Calculated properties

According to LDA, AgAlP2SeS5 (P1) (remark: doubtful: it includes the strain energy of another functional's geometry) has a formation enthalpy of -0.51 eV per atom. According to HSE06, CaNiF6 (R-3, no. 148) has a calculated smallest direct gap of 4.403 eV and a 50th-percentile optical transition energy of 7.002 eV. According to HSE06, PbZn2O3 (Immm, no. 71) has a bulk modulus of 135 GPa. According to HSE06, Mn5Pt (Cmmm) (+3.38% shear strain between [001] and [100]) has a calculated bandgap energy of 0.00 eV. According to PBEsol, Hg2Zn4SeTe5 (P3m1, no. 156) has an elastic stiffness c44 of 17.46 GPa, a ν (Hill average) of 0.323, a speed of sound (longitudinal, polycrystalline) of 3.353 km s⁻¹, a shear sound speed (polycrystalline) of 1.715 km s⁻¹ and a Debye temperature (elastic) of 186.2 K. According to r²SCAN, TiWRu3Co2Ni (I212121, no. 24) (at a pressure of 4 GPa) has a DOS within ~0.4 eV of E_F of 0.908 states/eV per atom. At the PBEsol level, Co2Ag3Ru3 (Amm2, no. 38) shows a formation enthalpy of 0.46 eV per atom. At the rev-vdW-DF2 level, Ti7NbS8 (P-6m2) shows a calculated bandgap energy of 0.00 eV. At the SevenNet-l3i5 (machine-learned potential) level, LaMnRuP2 (F222, no. 22) shows a shear sound speed (polycrystalline) of 2.193 km s⁻¹ and a Debye temperature (elastic) of 283.7 K. At the r2SCAN+rVV10 level, WTa3Se8 (P-6m2, no. 187) shows an a-axis lattice constant of 3.419 Å, a c lattice constant of 26.12 Å, a crystallographic density D_x of 8.534 g/cc and a ⟨d_NN⟩ of 2.581 Å. In experiments on W0.25Ta0.75Se2 (alloy, CdCl2 type, R-3m), the density is 8.79 g/cm³ (powder, X-ray density). At the PET-MAD-S 1.6+D3(BJ) (machine-learned potential) level, Fr2KI3 (P-3m1, no. 164) (P3m1 ordering, 33% unlike pairs) shows a formation enthalpy of -1.87 eV per atom. According to r²SCAN, TiNiCu2 (P21/m, no. 11) has a smallest separation between any nickel atom and another atom of 2.411 Å.